Computed values

| formula | space group | method | energy separation ΔE to the next valence band [eV] |
|---|---|---|---|
| HgIn4I2Cl2 | C2/m | r2SCAN+rVV10 | 1.27 |
| monoclinic Li1 Se2 Tl1 Zn1 | C2/m | r2SCAN meta-GGA | 0.31 |
| cubic In5 La3 O12 | Ia-3d | r2SCAN meta-GGA | 0.00 |
| rhombohedral Cd1 Cs4 Sb2 | R-3m | r2SCAN+rVV10 | 0.23 |
| monoclinic Cs2 Na1 Se2 | C2/m | r2SCAN+rVV10 | 0.15 |
| orthorhombic La1 O1 S1 | Cmce | r2SCAN meta-GGA | 1.20 |
| orthorhombic Hg1 Se2 Zn1 | Pmn21 | r2SCAN+rVV10 | 0.19 |
| monoclinic Dy2 Ho1 Rb3 S6 | C2/m | r2SCAN+rVV10 | 0.00 |
| trigonal Ag2 Er1 Lu1 O4 | P-3m1 | r2SCAN meta-GGA | 0.00 |
| triclinic Br6 I1 K1 | P1 | r2SCAN+rVV10 | 0.20 |
| orthorhombic ammonium pentazolate (NH4N5) | Pcca | r2SCAN+rVV10 | 0.00 |
| Pb3Se2S | Immm | r2SCAN+rVV10 | 0.74 |
| Mg2HgS3 | Fdd2 | r2SCAN meta-GGA | 0.00 |
| tetragonal Ca1 Cd2 F6 | P42/mnm | r2SCAN meta-GGA | 0.00 |
| monoclinic Ba2 Cr1 O5 | C2/m | r2SCAN meta-GGA | 0.33 |
| cubic Fr2 I6 K1 Sc1 | Fm-3m | r2SCAN+rVV10 | 0.00 |